{"formula": "monoclinic CuAsTeSe", "sg": "No. 11", "xc": "r2SCAN+rVV10", "net magnetization [μB per atom]": 0.00}
{"formula": "hexagonal Hf₃Al₃C₅", "sg": "No. 194", "xc": "r2SCAN", "elastic shear modulus [GPa]": 174, "modulus of elasticity [GPa]": 411}
{"formula": "Fe4Ge", "sg": "I4/m", "xc": "r2SCAN", "crystallographic density Dx [g/cc]": 8.08, "energy above the lowest-energy combination of other phases [meV atom⁻¹]": 35, "DOS(EF) [per eV per atom]": 0.55}
{"formula": "Ti3C2N", "sg": "Immm", "xc": "r2SCAN", "elastic shear modulus [GPa]": 214, "modulus of elasticity [GPa]": 511}
{"formula": "BC2As", "sg": "I-42d", "xc": "HISS", "calculated electronic band gap at the HISS level [eV]": 2.56, "calculated HISS minimum direct gap minus fundamental gap [eV]": 0.00}
{"formula": "tetragonal Mo₅Ru₃Al₂", "sg": "No. 123", "xc": "r2SCAN", "lowest plasma frequency ωp along any direction [eV]": 2.68, "maximum plasma frequency over all directions [eV]": 4.94, "unscreened plasma frequency along a [eV]": 4.94, "plasma frequency ωp along b [eV]": 4.94, "intraband plasma frequency for c-axis polarisation [eV]": 2.68, "rms Fermi velocity [10⁵ m/s]": 5.14}
{"formula": "ScZrN2", "sg": "I41/amd", "xc": "PBEsol", "phonon-limited resistivity along the most conductive direction at 300 K [uOhm cm]": 10.64, "ρ_max/ρ_min over crystal directions": 1.32, "resistivity due to phonon scattering at 77 K, calculated with Ziman's formula [uOhm cm]": 0.54, "temperature coefficient of resistivity (TCR) due to electron-phonon scattering at 300 K [% per K]": 0.491, "τ_Drude(300 K) [fs]": 10.5, "plasma frequency (PBEsol) [eV]": 6.34}
{"formula": "Cs2Hg2CdSe3S", "sg": "C2/m", "xc": "r2SCAN", "formation enthalpy [eV/atom]": -0.85}
{"formula": "rhombohedral ScHf₂ZrC₄", "sg": "No. 166", "xc": "r2SCAN", "net magnetization [μB per atom]": 0.00}
{"formula": "cubic LiCu₂Si", "sg": "No. 225", "xc": "r2SCAN", "elastic shear modulus [GPa]": 64, "modulus of elasticity [GPa]": 162}
{"formula": "MgSb2Te4", "sg": "R-3m", "xc": "vdW-DF-cx", "crystallographic density Dx [g/cc]": 5.94, "energy above the lowest-energy combination of other phases [meV atom⁻¹]": 14}
{"formula": "orthorhombic YSiHBrF₃", "sg": "No. 63", "xc": "r2SCAN", "net magnetization [μB per atom]": 0.00}
{"formula": "cristobalite-type boron phosphate", "sg": "No. 82", "xc": "HSE06", "calculated minimum direct band gap [eV]": 9.77}
{"formula": "orthorhombic La₂Cu₂O₅", "sg": "No. 55", "xc": "r2SCAN+U", "compression modulus [GPa]": 146}
{"formula": "ScSiTe", "sg": "P-3m1", "case": "spin-orbit: if heavy", "xc": "the Boltzmann equation for a metal (r2SCAN, scaled by Ziman's formula, with PBEsol's spin-orbit correction)", "phonon-limited resistivity at 77 K from the Ziman formula (r2SCAN, including any spin-orbit correction) [uOhm cm]": 6.52}
{"formula": "tetragonal scandium disilicate", "sg": "No. 96", "xc": "r2SCAN+rVV10", "compression modulus [GPa]": 186}
{"formula": "Mg3HgSe4", "sg": "P-43m", "xc": "r2SCAN", "atomic volume [A^3/atom]": 26.9}
{"formula": "MgNiO2", "sg": "P4/mmm", "case": "temperature: 300", "xc": "Boltzmann equation in PET-OMat, on a structure that the potential relaxed and DFT didn't", "phonon ⟨Γ/ω⟩ at 300 K (MLIP, BTE) [%]": 1.70, "κC/(κP + κC) at 300 K (phonon BTE, ML potential) [%]": 0.97, "four-phonon scattering rate normalized to the total rate for heat-carrying phonons at 300 K (BTE with MLP force constants) [%]": 7.7, "phonon MFP at 50% of cumulative κL at 300 K from the Boltzmann transport equation with an MLIP [nm]": 222.9}
{"formula": "orthorhombic SrPbHf₂O₆", "sg": "No. 31", "xc": "r2SCAN", "net magnetization [μB per atom]": 0.00}
{"formula": "monoclinic CdZnP₄", "sg": "No. 5", "xc": "HSEsol", "static dielectric constant κ": 9.5}
{"formula": "monoclinic TlSbP₂S₆", "sg": "No. 4", "xc": "r2SCAN", "elastic shear modulus [GPa]": 9, "modulus of elasticity [GPa]": 22}
{"formula": "orthorhombic Ba₂InUS₆", "sg": "No. 31", "xc": "HSE06", "calculated band gap [eV]": 2.14}
{"formula": "rhombohedral K₆LiCu₃Si₂As₆ (022̄1)", "sg": "No. 155", "xc": "r2SCAN+rVV10", "specific surface energy [J m⁻²]": 0.53}
{"formula": "tetragonal germanium diselenide", "sg": "No. 137", "measured": "GeSe2 (P21/c): band gap = 2.5 eV (crystalline); GeSe2 (amorphous): density = 4.16 g/cm³ (293 K)", "xc": "HSEsol", "calculated minimum direct band gap [eV]": 1.24, "crystallographic density Dx [g/cc]": 5.01}
{"formula": "trigonal AlSiSe₃", "sg": "No. 162", "xc": "r2SCAN+rVV10", "atomic volume [A^3/atom]": 22.8}
{"formula": "cubic Hg₃ZnS₄", "sg": "No. 215", "xc": "r2SCAN+rVV10", "net magnetization [μB per atom]": 0.00}
{"formula": "monoclinic IrV₃O₉", "sg": "No. 15", "xc": "r2SCAN+U+rVV10", "formation enthalpy [eV/atom]": -1.98}
{"formula": "cubic IrSi₂ (1 1 1)", "sg": "No. 225", "xc": "r2SCAN", "specific surface energy [J m⁻²]": 1.13}
{"formula": "CuAmO2", "sg": "R-3m", "xc": "r2SCAN+U", "net magnetization [μB per atom]": 0.00}
{"formula": "monoclinic Sr₃Ir₂O₈", "sg": "No. 11", "xc": "r2SCAN", "crystallographic density Dx [g/cc]": 6.67, "energy above the lowest-energy combination of other phases [meV atom⁻¹]": 81, "atomisation energy per atom [eV/atom]": 5.17}
{"formula": "marcasite iron(II) disulfide", "xc": "r2SCAN", "calculated band gap [eV]": 1.34}
{"formula": "orthorhombic CaNiGe₂", "sg": "No. 63", "xc": "r2SCAN", "net magnetization [μB per atom]": 0.00}